Simulation summary

At the r2SCAN level, PuCe2Ca3P6 (C2/m) shows an effective mass of electrons of 48.00 m_e.
At the r²SCAN+rVV10 level, C2H2BF3IN (P21/c) shows an effective mass of electrons of 6.20 m_e.
According to r²SCAN+rVV10, Tb2PmNa3Te6 (C2/m) has an effective mass of electrons of 0.44 m_e.
According to r2SCAN, Nb2Sr6O11 (P1) has an effective mass of electrons of 2.10 m_e.